Formula & Symmetry & Case & Functional & Remark & Result \\
\hline
gaseous WO(N(CH3)2)F3 & - & - & ωB97X-D3(BJ) & - & permanent electric dipole moment (μ) 5.59 D \\
outward F diffusion step at the Ti$_{5}$Si$_{3}$(0001) surface terminated by Si and Ti & - & F coverage 10.4 atoms/nm² (5 per cell), most weakly bound atom moving from its most stable subsurface site (depth ≤ 2.15 Å) to its most stable surface site, the rest staying adsorbed & RPBE + harmonic transition-state theory on rescaled rev-vdW-DF2 geometries and vibrations & not checked against measurements & common logarithm of the first-order rate constant (s⁻¹) at 200 °C -8.5; common logarithm of the first-order rate constant (s⁻¹) at 300 °C -4.8; common logarithm of the first-order rate constant (s⁻¹) at 400 °C -2.2 \\
adsorbate-free rutile-type TiO$_{2}$(110) & - & ordered monolayer of the amine C18H39N (R-NH2 → RNH2*, R = octadecyl), 3.49 molecules/nm², 2 per cell & BEEF-vdW on rev-vdW-DF2 geometries & this kind of calculation missed its lab check; sensitive to the slab's thickness; such changes were mostly too negative & work function shift ΔΦ on coating (vacuum-level step, excluding band bending) -2.12 eV \\
InGaZnO$_{4}$ & #10 & V$_\text{Zn}$-Al$_\text{Zn}$, cation-ordered structure, total magnetic moment 1 μB for q = +2 and 0 μB for q = +1 & DFT-HSE06 & one charge is never the lowest (negative U); such barriers missed their lab check, and real ones can be far lower & height of the crossing point above the initial-state minimum in the configuration coordinate diagram, electron capture at q = +2 0.03 eV; Marcus-theory energy barrier to electron capture, initial charge +2 0.05 eV; classical activation energy for hole capture at charge +1, from the CC diagram 0.02 eV; Marcus hole-capture barrier, q = +1 0.03 eV \\
Hf$_{2}$Si$_{2}$O$_{5}$N$_{2}$ in the amorphous state & - & one H2 molecule, at one cell's bottleneck, in a ring of 1 Hf, 5 Si, 4 N and 2 O atoms, centred 1.98 Å from the nearest atom of the undisturbed glass, closest contact H to O 2.15 Å, at the transition state & r2SCAN+rVV10 & a learned potential made the glass & net AIM charge on the molecule -0.01 e; bond length of the molecule 0.732 Å; displacement of the most displaced atom of the amorphous host 0.26 Å; glass-network distortion energy ΔE$_{dist}$ 0.19 eV \\
gas-phase conversion of ZrCl$_{4}$ to ZrBrCl$_{3}$ via protonolysis by HBr with release of HCl & - & - & transition-state theory with Eckart tunneling on ωB97M-V//ωB97X-D3(BJ) & this method missed its lab check on rates & log10 P$_{rxn}$ (per collision, T = 100 °C, high-pressure limit) -7.4; log10 P$_{rxn}$ (per collision, T = 200 °C, high-pressure limit) -6.5; log10 P$_{rxn}$ (per collision, T = 300 °C, high-pressure limit) -5.9; log10 P$_{rxn}$ (per collision, T = 400 °C, high-pressure limit) -5.5 \\
Mo$_{3}$Si & #223 & solute Fe atoms, rich limits from the elemental reference phases or the onset of spontaneous vacancy formation, neglecting secondary compound phases & optB86b-vdW on r2SCAN geometries & not checked against measurements & activation energy for interstitial diffusion at equilibrium under Mo-rich conditions, referenced to the most stable site 5.08 eV; activation energy for interstitial diffusion at equilibrium under Si-rich conditions, referenced to the most stable site 4.93 eV \\
bond scission of adsorbed BHF$_{2}$ that gives BF$_{2}$* and H* on rhodium (111) & - & - & harmonic transition-state theory on r2SCAN+rVV10//rev-vdW-DF2 & the same calculation in rev-vdW-DF2 missed its lab check on barriers; no saddle, as the path falls straight to the products; the slab's lower magnetic state isn't used; a reactant or product has no intact minimum & log10(k$_{rev}$/s⁻¹) at 300 °C, per site at unit coverages 2.2 \\
BaZrO$_{3}$ perovskite with 2 Al on Zr sites and 1 oxygen vacancy per 8 f.u. & - & most stable configuration found, relaxed to zero stress, Amm2, a$_{pc}$ ≤ b$_{pc}$ ≤ c$_{pc}$ & DFT-PBEsol & the same calculation in PBEsol on the r2SCAN+rVV10 structure missed its lab check & optical dielectric constant ε$_{opt}$ (E ∥ a) 4.73; ε$_{∞}$ along b 4.73; ε$_{∞}$ along c 4.73 \\
corundum (Al$_{2}$O$_{3}$) & - & point defect Tc$_\text{Al}$, charge 0, spin 1, about C1 symmetry, nucleus: O with 3 Al at 1.83 to 1.98 Å and 1 Tc at 2.00 Å, 2.0 Å from the atom with the most spin & DFT-HSE06 & - & smallest-magnitude principal value of the ¹⁷O hyperfine tensor -2.21 MHz; oxygen-17 hyperfine interaction tensor eigenvalue with the middle absolute value -5.13 MHz; oxygen-17 hyperfine interaction tensor eigenvalue farthest from zero 5.62 MHz; A$_{iso}$^core(¹⁷O) 3.30 MHz \\
WC & #187 & WC-type, uniaxial tension along [10$\bar{1}$1], other stress components relaxed & DFT-r2SCAN & - & [$\bar{1}$2$\bar{1}$0] lateral strain at a longitudinal tensile strain of 1% -0.3 %; [$\bar{1}$2$\bar{1}$0] lateral strain at a longitudinal tensile strain of 2.5% -0.6 %; [$\bar{1}$2$\bar{1}$0] lateral strain at a longitudinal tensile strain of 5% -1.1 %; [$\bar{1}$2$\bar{1}$0] lateral strain at a longitudinal tensile strain of 7.5% -1.5 %; [$\bar{1}$2$\bar{1}$0] lateral strain at a longitudinal tensile strain of 10% -1.8 %; [$\bar{1}$2$\bar{1}$0] lateral strain at a longitudinal tensile strain of 12.5% -2.1 % \\
In-Zn-O in the amorphous phase (In:Zn at. ratio 1:2) & - & O atom (neighbours Zn at 1.89 Å (which has 4 O), Zn at 1.96 Å (3 O), Zn at 1.99 Å (4 O), In at 2.44 Å (6 O); 3.7 Å from the defect) at an O vacancy holding one H (charge 0; as H on metal; the missing O was bonded to 1 In and 3 Zn; nearest metals Zn at 2.0 Å, Zn at 2.3 Å, Zn at 2.3 Å, In at 2.4 Å and Zn at 2.7 Å) & DFT-r2SCAN & not checked against measurements; a learned potential made the glass; it may ionize in a larger cell; this form is never the stable one in HSE06 & ¹⁷O isotropic hfcc -67.2 MHz; smallest-magnitude principal value of the ¹⁷O hyperfine tensor -52.9 MHz; oxygen-17 principal hyperfine parameter A of intermediate magnitude -53.1 MHz; ¹⁷O HFC tensor principal value of greatest magnitude -95.7 MHz \\
amorphous indium gallium zinc oxide with an atomic ratio of In:Ga:Zn = 2:3:1 & - & O atom (neighbours Ga at 1.83 Å (which has 4 O), Ga at 1.91 Å (5 O), Zn at 1.91 Å (4 O); 1.79 Å from the defect) at an O vacancy (charge +2; the missing O was bonded to 1 In, 1 Ga and 1 Zn; nearest metals Zn at 1.7 Å, Ga at 1.9 Å, In at 2.3 Å, Ga at 3.5 Å and Ga at 3.8 Å) & r2SCAN ΔSCF & not checked against measurements; a learned potential made the glass; without the cell's charged background, about 0.2 eV higher per unit of positive charge & O 1s core-level binding energy shift relative to the O average in the defect-free film 0.53 eV \\
otherwise H-passivated (110) surface of Si & - & band of the Si-H stretch of SiH bonded to three Si (mixed with the As-H stretch of AsH2 bonded to Ge; 2 modes per cell) at the reacting site after the step AsH3(g) → AsH2* + H* (at two bonded surface atoms (bare Ge and bare Ge)), cell area 1.3 nm² & rev-vdW-DF2 & the product may have lower forms & average bond length for the stretching mode 1.504 Å \\
Cl adatom on the mixed Co/Si-terminated CoSi(100) surface & - & Cl at 1.3 at./nm², strongest binding site & r2SCAN+rVV10 on rescaled rev-vdW-DF2 geometries & the same calculation in rev-vdW-DF2 missed its lab check on pure metals; the slab may have a lower magnetic state; the clean slab may be magnetic & chemisorption energy of Cl relative to HCl(g) − ½ H$_{2}$(g), negative if exothermic -1.28 eV \\
an O vacancy with added NH near the interface of amorphous Al2O3 on amorphous InGaZnO4 & - & 0.4 Å into the amorphous Al2O3 from interface 2 & TASK & one site in one model; a metastable level in HSE06; the passivant doesn't stay bonded at the defect; includes a wider rearrangement of the stack; an unsure charge correction; the same calculation in HSE06 missed its lab check & (+5/+4) charge transition level above the VBM of amorphous InGaZnO$_{4}$ 1.31 eV \\